First-principles data

RhPSe(001) surface [P2_13], 11.6 Å thick layer / MGGAC / ionization energy 5.4 eV
Co4NiCu [P-6], neutral Cu vacancy, 36-atom cell / PBEsol / density of states N(E) averaged over approximately EF ± 0.4 eV 1.030 states/eV per atom / electron spin polarization in an energy window around EF -66.41 % / maximum spin magnetic moment on a single atom 1.752 μB
Zn3Ga2Si3N8 [Cmm2], neutral N vacancy (next to 1 Ga, 1 Si and 2 Zn), 32-atom cell / HSE06 (remark: doubtful) / net magnetic moment of the simulation cell (spin only) 0.000 μB / maximum spin magnetic moment on a single atom 0.000 μB
Sc2AsSe, slab model of the (11-20) surface, ≈10-Å-thick layer, film plane {110} in the underlying cubic frame / HSE06 / work function φ 3.2 eV
Zr2TaGe2(100) surface [P4/mbm], 10.4 Å thick layer / r2SCAN / work function φ 3.8 eV
Ga2Al2P3As [P3m1], (11-20) surface, 7.8 Å film / r2SCAN+D4 / ionization energy 5.8 eV
FeCo4Ga3 [R-3m], neutral vacancy on the Co sublattice (V_Co) (14-fold site), 32-atom host supercell / PBEsol / mean radial displacement of the defect's first coordination shell (positive outward) -0.023 Å / maximum atomic displacement in the host lattice 0.078 Å
CoCu2Al4(010) surface [Cm], 4.1 Å thick layer / HSE06 / density of states N(E) averaged over approximately EF ± 0.2 eV 0.259 states/eV per atom / maximum spin magnetic moment on a single atom 1.746 μB
IrAsTe [P2_1/c], neutral Ir self-interstitial (Ir_i), 24-atom host supercell / r2SCAN / maximum atomic displacement in the host lattice 0.347 Å
Hf3Pd4Si4 [Immm] / r2SCAN / lattice constant a 3.964 Å / lattice constant b 6.755 Å / cell length c 13.03 Å
YPt2Ge2 [P4/nmm], neutral vacancy on the Ge sublattice (V_Ge) (5-fold site), 30-atom host supercell / r2SCAN / density of states N(E) averaged over approximately EF ± 0.4 eV 0.482 states/eV per atom
RhSb2 [P21/c], (001) surface, 12.0 Å film / LDA / calculated bandgap energy 0.0 eV
ScInGaCrO6 [R3] / HSE06 / arithmetic mean of the Voigt and Reuss shear moduli 92.37 GPa / Young's modulus (Voigt–Reuss–Hill average) 241.3 GPa / second-order elastic constant C11 350.5 GPa / second-order elastic constant C12 169.7 GPa / second-order elastic constant C13 133.0 GPa / second-order elastic constant C33 306.3 GPa
Ca2VO4(010) surface [Pbam], 4.6 Å thick layer / r2SCAN+D3(BJ)-ATM / maximum spin magnetic moment on a single atom 0.871 μB
SrMnPdAs2(100) surface [I-4m2], 6.2 Å thick layer / r2SCAN / magnetic moment per atom 0.8 Bohr magnetons per atom
Al4Se5S [Cm] / rVV10 / average electron effective mass 0.20 mₑ